Simulation summary

Q: What does PBEsol give for RhCu3Al6 (P3m1) (remark: without LO-TO splitting)?
A: The top zone-centre optical mode is 373 cm-1.

Task: estimate the LDA result for As3Ga2In4Sb3 (P1).
Answer: theoretical energy gap between occupied and unoccupied states 0.000 eV

Q: What does SevenNet-l3i5 (machine-learned potential) give for C2CrMo3N2 (P3m1)?
A: The formation energy from the elements is -0.22 eV per atom.

Task: estimate the GAM result for InCu3Au4Sn4 (C2/m).
Answer: DOS within ~0.4 eV of EF 0.344 states/eV per atom

Task: estimate the rVV10 result for the (100) face of NTiV (P4/nmm) (slab thickness = 6.0 Å) (remark: doubtful: it includes the strain energy of another functional's geometry).
Answer: γ_surf 2.96 J m-2

Task: estimate the r²SCAN result for the (100) face of CaNi3Sb2 (C2/m) (slab thickness = 7.1 Å).
Answer: workfunction 4.10 eV

Q: What does B1WC give for Br2Cl3IPt2 (Cc) (remark: doubtful: it includes the strain energy of another functional's geometry)?
A: The mixing energy relative to PtI2Br and PtBrCl2 in the C2/c structure is 1.688 meV atom⁻¹.

Task: estimate the HSE06+D3(BJ) result for a sheet of TaSn3S4Se4 (Pm) (3 layers) (remark: doubtful).
Answer: DOS within ~0.2 eV of EF 0.181 states/eV per atom